Computed values

Q: What does HSE06 hybrid DFT give for Ga3N2As [P3m1]?
A: The wavenumber of the lowest-lying optical phonon at the Brillouin zone centre (negative if imaginary) is 69.46 cm^-1.

Task: estimate the BLYP result for Ag3AsSe4 [P-43m] (ε_biax = -2.4% in the (111) plane, all other strains zero).
Answer: theoretical band-gap energy 0.00 eV

Task: estimate the r2SCAN meta-GGA result for LaLuNb2O8 [Cm] (-2% (001) biaxial strain).
Answer: maximum first-shell bond length around oxygen 2.397 Å and out-of-plane strain ε⊥ for the (001) orientation 1.840 %

Q: What does r2SCAN meta-GGA give for Rb2AsPSe6 [Imm2] (remark: doubtful: the cell and its end members may not have kept one structure)?
A: The mixing energy relative to RbPSe3 and RbAsSe3 in the Immm structure is 1.133 meV per atom.